Simulation summary

parallel bilayer of GaSe-type InTe in AbbA BccB stacking, stacking sequence read from the bottom up, capital letters denote anions by HSE06 on r2SCAN+rVV10 geometries (remark: not checked against measurements) -> atom-averaged electrostatic potential of the upper layer minus that of the lower layer -31.4 mV